Task: estimate the r2SCAN+rVV10 result for a surface Zn atom (bonded to 3 O, and to Cl of the adsorbate; level with the adsorbate-free surface's top heavy atom; one of 4 alike) beside the adsorbed product of the step HfCl4 → HfCl3* + Cl* on wurtzite (B4) ZnO with a bare (10-10) surface (θ = 0.75 nm⁻²) (remark: the product may have lower forms).
Answer: shortest Zn–O bond length 1.85 angstrom, largest bond length d(Zn–O) 2.03 angstrom and Zn(surface)-Cl(adsorbate) bond distance 2.38 angstrom

Q: What does r2SCAN+rVV10 give for a surface Zn atom (bonded to 4 O; 1.6 Å below the adsorbate-free surface's top heavy atom) beside the adsorbed product of the step Ta(NMe2)5 → Ta(NMe2)4* + NMe2* on bare amorphous InGaZnO4 (coverage 0.86 per nm²) (remark: one small patch, and a learned potential made the glass; the product may have lower forms)?
A: The shortest Zn–O bond length is 1.92 angstrom and the largest bond length d(Zn–O) is 2.03 angstrom.